Simulation summary

ordered Sr0.25Ca0.75Si (Pmm2) | phonons alone in r2SCAN, at 300 K | r2SCAN electron mean free path at 300 K: 8.4 nm
Y5Ge4 (Cmce) | phonons alone in r2SCAN, at 300 K | r2SCAN electron mean free path at 300 K: 4.3 nm
Zr3GaO (Cmcm) | phonons alone in r2SCAN, at 300 K | r2SCAN electron mean free path at 300 K: 4.6 nm
Ca2Pt2In (C2/c) | phonons alone in r2SCAN, at 300 K | r2SCAN electron mean free path at 300 K: 13.0 nm
Ti2AlN MAX phase | phonons alone in r2SCAN, at 300 K | r2SCAN electron mean free path at 300 K: 8.3 nm
HoPtIn (P-62m) | phonons alone in r2SCAN, at 300 K | r2SCAN electron mean free path at 300 K: 4.7 nm
YZrN2 (R-3m) | phonons alone in r2SCAN, at 300 K | r2SCAN electron mean free path at 300 K: 9.0 nm
Tb2RhAl3 (R-3m) | phonons alone in r2SCAN, at 300 K | r2SCAN electron mean free path at 300 K: 6.1 nm
Zr2AgCd (P4mm) | phonons alone in r2SCAN, at 300 K | r2SCAN electron mean free path at 300 K: 8.7 nm
WPt2 (Immm) | phonons alone in r2SCAN, at 300 K | r2SCAN electron mean free path at 300 K: 6.5 nm
Zr2InN (P63/mmc) | phonons alone in r2SCAN, at 300 K | r2SCAN electron mean free path at 300 K: 6.5 nm
Sc5Pd4Si6 (Immm) | phonons alone in r2SCAN, at 300 K | r2SCAN electron mean free path at 300 K: 7.5 nm
LaCu9Ga2 (I41/amd) | phonons alone in r2SCAN, at 300 K | r2SCAN electron mean free path at 300 K: 4.9 nm
B2 ScRh | phonons alone in r2SCAN, at 300 K | r2SCAN electron mean free path at 300 K: 51.0 nm
Ti3ON (R3c) | phonons alone in r2SCAN, at 300 K | r2SCAN electron mean free path at 300 K: 2.3 nm
Sc3GeN2 (P63/mmc) | phonons alone in r2SCAN, at 300 K | r2SCAN electron mean free path at 300 K: 9.4 nm
ordered Hf0.5Zr0.5Mo2 (F-43m) | phonons alone in r2SCAN, at 300 K | r2SCAN electron mean free path at 300 K: 10.4 nm
Ni3Si (Pm-3m) | phonons alone in r2SCAN, at 300 K | r2SCAN electron mean free path at 300 K: 9.5 nm
Hf2PbC (P63/mmc) | phonons alone in r2SCAN, at 300 K | r2SCAN electron mean free path at 300 K: 8.3 nm
Sc4TaN5 (Immm) | phonons alone in r2SCAN, at 300 K | r2SCAN electron mean free path at 300 K: 5.1 nm
MgAl (P4/mmm) | phonons alone in r2SCAN, at 300 K | r2SCAN electron mean free path at 300 K: 16.7 nm
BaZn (Pm-3m) | phonons alone in r2SCAN, at 300 K | r2SCAN electron mean free path at 300 K: 5.2 nm
TiCuAl2 (P4/mmm) | phonons alone in r2SCAN, at 300 K | r2SCAN electron mean free path at 300 K: 13.2 nm
Fe3Al13 (R3c) | phonons alone in r2SCAN, at 300 K | r2SCAN electron mean free path at 300 K: 2.2 nm